1. AgIn2AsTe2 (I-4m2): r²SCAN+rVV10 (remark: without spin-orbit coupling) theoretical band gap 0.12 eV